When Ti3Cu2In2 (space group Cmmm) is calculated with DFT-r2SCAN, the elastic modulus c$_{11}$ is 193 GPa, the elastic modulus c$_{12}$ is 81.0 GPa, the elastic modulus c$_{13}$ is 63.4 GPa, the elastic modulus c$_{22}$ is 211 GPa, the elastic modulus c$_{23}$ is 58.1 GPa and the elastic modulus c$_{33}$ is 200 GPa.

When KPd2F5 (space group Pnma) is calculated with DFT-r2SCAN, the elastic modulus c$_{11}$ is 41.1 GPa, the elastic modulus c$_{12}$ is 21.0 GPa, the elastic modulus c$_{13}$ is 25.4 GPa, the elastic modulus c$_{22}$ is 71.7 GPa, the elastic modulus c$_{23}$ is 26.6 GPa and the elastic modulus c$_{33}$ is 72.8 GPa.

We ran DFT-r2SCAN on Fe$_4$Rh$_3$Pt$_2$ (space group C2/m, monoclinic) and found that its elastic modulus c$_{46}$ is 3.1 GPa.

When SrAg2GaF8 (space group P2/m) is calculated with DFT-r2SCAN, the elastic modulus c$_{11}$ is 45.8 GPa, the elastic modulus c$_{12}$ is 42.4 GPa, the elastic modulus c$_{13}$ is 23.8 GPa, the elastic modulus c$_{22}$ is 153 GPa, the elastic modulus c$_{23}$ is 43.1 GPa and the elastic modulus c$_{33}$ is 81.1 GPa.

When YSc$_2$AlC (space group P4/mmm, tetragonal) is calculated with DFT-r2SCAN, the elastic modulus c$_{11}$ is 206 GPa, the elastic modulus c$_{12}$ is 53.9 GPa, the elastic modulus c$_{13}$ is 32.9 GPa, the elastic modulus c$_{33}$ is 221 GPa, the elastic modulus c$_{44}$ is 71.7 GPa and the elastic modulus c$_{66}$ is 90.4 GPa.

When TaFeNiIr (space group Pmmm) is calculated with DFT-r2SCAN, the elastic modulus c$_{44}$ is 164 GPa, the elastic modulus c$_{55}$ is 158 GPa and the elastic modulus c$_{66}$ is 181 GPa.

When ZrInBi (space group P4/nmm, tetragonal) is calculated with r²SCAN+rVV10, the elastic modulus c$_{11}$ is 117 GPa, the elastic modulus c$_{12}$ is 52.6 GPa, the elastic modulus c$_{13}$ is 27.1 GPa, the elastic modulus c$_{33}$ is 106 GPa, the elastic modulus c$_{44}$ is 24.6 GPa and the elastic modulus c$_{66}$ is 74.1 GPa.

When Ba$_3$Hf$_2$VO$_9$ (space group C2/m, monoclinic) is calculated with r²SCAN+U, the elastic modulus c$_{11}$ is 319 GPa, the elastic modulus c$_{12}$ is 94.3 GPa, the elastic modulus c$_{13}$ is 105 GPa, the elastic modulus c$_{22}$ is 302 GPa, the elastic modulus c$_{23}$ is 90.5 GPa and the elastic modulus c$_{33}$ is 305 GPa.

We ran DFT-r2SCAN on LuPt2Si2 (space group P4/nmm) (remark: elastically unstable) and found that its elastic modulus c$_{11}$ is 221 GPa, its elastic modulus c$_{12}$ is 113 GPa, its elastic modulus c$_{13}$ is 167 GPa, its elastic modulus c$_{33}$ is 231 GPa, its elastic modulus c$_{44}$ is 58.8 GPa and its elastic modulus c$_{66}$ is -7.7 GPa.

We ran r²SCAN+rVV10 on CH$_4$N$_5$Cl (space group Cc, monoclinic) and found that its elastic modulus c$_{11}$ is 22.7 GPa, its elastic modulus c$_{12}$ is 13.5 GPa, its elastic modulus c$_{13}$ is 16.0 GPa, its elastic modulus c$_{22}$ is 29.9 GPa, its elastic modulus c$_{23}$ is 15.5 GPa and its elastic modulus c$_{33}$ is 29.1 GPa.

When CuInCr$_4$Se$_8$ (space group F-43m, cubic) is calculated with DFT-r2SCAN, the elastic modulus c$_{11}$ is 108 GPa, the elastic modulus c$_{12}$ is 59.0 GPa and the elastic modulus c$_{44}$ is 41.0 GPa.

When La6RhSe3S2 (space group C2/m) is calculated with r²SCAN+rVV10, the elastic modulus c$_{46}$ is -9.9 GPa.

When HfNb5C6 (space group C2/m) is calculated with DFT-r2SCAN, the elastic modulus c$_{11}$ is 570 GPa, the elastic modulus c$_{12}$ is 153 GPa, the elastic modulus c$_{13}$ is 179 GPa, the elastic modulus c$_{22}$ is 574 GPa, the elastic modulus c$_{23}$ is 178 GPa and the elastic modulus c$_{33}$ is 547 GPa.

When tetragonal boropollucite CsSi$_2$BO$_6$ is calculated with DFT-r2SCAN, the elastic modulus c$_{11}$ is 197 GPa, the elastic modulus c$_{12}$ is 81.0 GPa, the elastic modulus c$_{13}$ is 36.5 GPa, the elastic modulus c$_{33}$ is 159 GPa, the elastic modulus c$_{44}$ is 52.7 GPa and the elastic modulus c$_{66}$ is 46.1 GPa.

When FePdCu (space group C2/m, monoclinic) is calculated with DFT-r2SCAN, the elastic modulus c$_{11}$ is 250 GPa, the elastic modulus c$_{12}$ is 149 GPa, the elastic modulus c$_{13}$ is 112 GPa, the elastic modulus c$_{22}$ is 219 GPa, the elastic modulus c$_{23}$ is 157 GPa and the elastic modulus c$_{33}$ is 246 GPa.

When La$_2$PdPt$_3$Ga$_2$ (space group P3m1, trigonal) is calculated with DFT-r2SCAN, the elastic modulus c$_{11}$ is 180 GPa, the elastic modulus c$_{12}$ is 101 GPa, the elastic modulus c$_{13}$ is 72.7 GPa, the elastic modulus c$_{33}$ is 123 GPa, the elastic modulus c$_{44}$ is 29.6 GPa and the elastic modulus c$_{14}$ is -0.2 GPa.